formula; functional; remark; result
one K atom on free-standing monolayer 1H-MoS2 with one S vacancy in the upper face; HSE06+rVV10 on r2SCAN+rVV10 geometries; not checked against measurements; "out-of-plane diffusion barrier across the sheet from the top side, from the landing site 9.68 eV; bottom-to-top penetration barrier (Eb) from the as-landed adsorbed state 9.37 eV"
one Sn atom on free-standing graphene with a six-atom hole (one ring); r2SCAN+rVV10; "not checked against measurements; the atom falls into the opening, which then holds it; leaving the opening costs more"; penetration barrier through the sheet from the landing site 0.00 eV
one titanium adatom on unsupported graphene with a 555–777 reconstructed divacancy; r2SCAN+rVV10; "not checked against measurements; assumes that the spin changes freely"; penetration barrier through the sheet from the landing site 3.82 eV
one Ta atom on free-standing monolayer 1H-MoS2 with O in place of both S atoms of one column; RPBE on r2SCAN+rVV10 geometries; not checked against measurements; penetration barrier through the sheet from the landing site 1.98 eV
one Li atom on suspended single-layer 1H-WSe2 with two adjacent Se2 double vacancies, each an empty column; r2SCAN+rVV10; "not checked against measurements; assumes that the spin changes freely"; penetration barrier through the sheet from the landing site 1.28 eV
single Cs atom on suspended graphene with a one-ring pore (six C atoms removed) and O substituted at its 6 rim sites; rev-vdW-DF2 on r2SCAN+rVV10 geometries; "not checked against measurements; leaving the opening costs more"; penetration barrier through the sheet from the landing site 0.35 eV
one Hf atom on free-standing monolayer 1H-WS2 with two S vacancies, one in each face and as close as they can be; RPBE on r2SCAN+rVV10 geometries; not checked against measurements; penetration barrier through the sheet from the landing site 5.50 eV
one Fe atom on suspended single-layer 1H-WSe2 with two adjacent Se2 double vacancies, each an empty column; RPBE on r2SCAN+rVV10 geometries; "not checked against measurements; assumes that the spin changes freely; leaving the opening costs more"; penetration barrier through the sheet from the landing site 0.99 eV
one Rh atom on free-standing monolayer 1H-MoSe2 with one Mo vacancy; RPBE on r2SCAN+rVV10 geometries; "not checked against measurements; a trap on the path costs more to leave; leaving the opening costs more"; penetration barrier through the sheet from the landing site 0.33 eV
single silver adatom on suspended monolayer TiS2 (1T polytype) without defects; r2SCAN+rVV10; not checked against measurements; penetration barrier through the sheet from the landing site 2.87 eV
one Ga atom on a free-standing trigonal-prismatic (1H) TaS2 monolayer lacking one S atom in the upper face and the S atom directly beneath it; r2SCAN+rVV10 on rev-vdW-DF2 geometries; "not checked against measurements; noisy, as this method makes the sheet falsely magnetic"; penetration barrier through the sheet from the landing site 0.90 eV
single vanadium adatom on suspended monolayer HfS2 (1T polytype) without defects; HSE06+rVV10 on r2SCAN+rVV10 geometries; "not checked against measurements; the saddle is unconfirmed; an electronic state is unsure; assumes that the spin changes freely"; penetration barrier through the sheet from the landing site 3.01 eV
one Ta atom on free-standing monolayer 1T-SnS2 with two S vacancies, one in each face and as close as they can be; RPBE on r2SCAN+rVV10 geometries; "not checked against measurements; a trap on the path costs more to leave"; penetration barrier through the sheet from the landing site 0.67 eV
one Ag atom on free-standing monolayer 1H-WSe2 with one Se vacancy in the upper face; HSE06+rVV10 on r2SCAN+rVV10 geometries; not checked against measurements; "out-of-plane diffusion barrier across the sheet from the top side, from the landing site 5.89 eV; bottom-to-top penetration barrier (Eb) from the as-landed adsorbed state 4.05 eV"
one iron atom on an unsupported, defect-free monolayer of 1H-WS2; rev-vdW-DF2 on r2SCAN+rVV10 geometries; not checked against measurements; penetration barrier through the sheet from the landing site 2.57 eV
isolated Cd atom on free-standing monolayer h-BN with a four-atom hole (one N and its 3 neighbours) passivated by one H on each of its 6 rim atoms; r2SCAN+rVV10; not checked against measurements; penetration barrier through the sheet from the landing site 2.17 eV
one Bi atom on a free-standing trigonal-prismatic (1H) NbS2 monolayer lacking one S atom in the upper face and the S atom directly beneath it; rev-vdW-DF2; not checked against measurements; penetration barrier through the sheet from the landing site 2.10 eV
one Al atom on a free-standing 1H-MoSe2 sheet with a MoSe3 vacancy complex cut from the top side, three Se neighbours of the missing Mo being absent; HSE06+rVV10 on r2SCAN+rVV10 geometries; "not checked against measurements; leaving the opening costs more"; "out-of-plane diffusion barrier across the sheet from the top side, from the landing site 0.35 eV; bottom-to-top penetration barrier (Eb) from the as-landed adsorbed state 0.01 eV"
one Al atom on a free-standing octahedral (1T) ZrS2 monolayer missing one S atom from the upper face and a nearest S atom from the lower face; HSE06+rVV10 on r2SCAN+rVV10 geometries; "not checked against measurements; the empty opening is metastable"; penetration barrier through the sheet from the landing site 0.56 eV
single Pt atom on suspended graphene with a hexavacancy (one C6 ring missing) whose 6 rim atoms are each saturated with one F; r2SCAN+rVV10; "not checked against measurements; a trap on the path costs more to leave"; penetration barrier through the sheet from the landing site 2.13 eV
one Pd atom on a free-standing octahedral (1T) PtSe2 monolayer missing one Se atom from the upper face and a nearest Se atom from the lower face; HSE06+rVV10 on r2SCAN+rVV10 geometries; "not checked against measurements; leaving the opening costs more"; penetration barrier through the sheet from the landing site 1.99 eV
single Sb atom adsorbed on a free-standing 1H-MoS2 monolayer containing one substitutional Nb at one Mo site; RPBE on r2SCAN+rVV10 geometries; "not checked against measurements; assumes that the spin changes freely"; penetration barrier through the sheet from the landing site 6.85 eV
Sr single atom + 21.8° 5/7 tilt GB (B-B bonds) in free-standing h-BN monolayer; r2SCAN+rVV10; "not checked against measurements; assumes that the spin changes freely"; "out-of-plane diffusion barrier across the sheet from the top side, from the landing site 6.65 eV; bottom-to-top penetration barrier (Eb) from the as-landed adsorbed state 6.67 eV"
lone Ir adatom on a suspended 1H-MoS2 sheet, one layer thick, with a 21.8° tilt boundary of pentagons and heptagons with S-S bonds; HSE06+rVV10 on r2SCAN+rVV10 geometries; "not checked against measurements; the path didn't fully converge; a trap on the path costs more to leave; assumes that the spin changes freely; leaving the opening costs more"; penetration barrier through the sheet from the landing site 0.73 eV
isolated Sc atom on unsupported graphene with a 21.8° tilt GB made up of five- and seven-membered rings; rev-vdW-DF2 on r2SCAN+rVV10 geometries; not checked against measurements; penetration barrier through the sheet from the landing site 5.67 eV
single Zr atom adsorbed on a free-standing 1H-MoS2 monolayer containing one substitutional Nb at one Mo site; RPBE on r2SCAN+rVV10 geometries; "not checked against measurements; assumes that the spin changes freely"; penetration barrier through the sheet from the landing site 3.64 eV
one Ca atom on suspended single-layer 1H-MoS2 with two adjacent S2 double vacancies, each an empty column; r2SCAN+rVV10; "not checked against measurements; assumes that the spin changes freely"; penetration barrier through the sheet from the landing site 3.87 eV
Mg adatom on a free-standing graphene sheet with a C monovacancy edged by 3 N dopants, one on each rim site; HSE06+rVV10 on r2SCAN+rVV10 geometries; "not checked against measurements; leaving the opening costs more"; penetration barrier through the sheet from the landing site 2.02 eV
Mo adatom on free-standing 1H-phase MoS2 monolayer under 4% biaxial tension with a top-face and a bottom-face S vacancy placed as close as possible; RPBE on r2SCAN+rVV10 geometries; "not checked against measurements; assumes that the spin changes freely; leaving the opening costs more"; "penetration barrier through the sheet from the landing site 1.27 eV; activation energy for penetration of the sheet from its lowest-energy site 1.49 eV"
one Na atom on free-standing monolayer 1H-WS2 with two neighbouring empty S columns; RPBE on r2SCAN+rVV10 geometries; not checked against measurements; penetration barrier through the sheet from the landing site 5.12 eV
isolated Fe atom on defective free-standing ML 1T-PtSe2 (one V_Se, upper Se sublayer); RPBE on r2SCAN+rVV10 geometries; "not checked against measurements; an electronic state is unsure; from below, a trap on the path costs more to leave; assumes that the spin changes freely; leaving the opening costs more"; "out-of-plane diffusion barrier across the sheet from the top side, from the landing site 1.45 eV; bottom-to-top penetration barrier (Eb) from the as-landed adsorbed state 0.45 eV"
one Zn atom on suspended single-layer 1H-WS2 with a pair of neighbouring V_S in the upper face; RPBE on r2SCAN+rVV10 geometries; "not checked against measurements; assumes that the spin changes freely"; "out-of-plane diffusion barrier across the sheet from the top side, from the landing site 4.00 eV; bottom-to-top penetration barrier (Eb) from the as-landed adsorbed state 4.27 eV"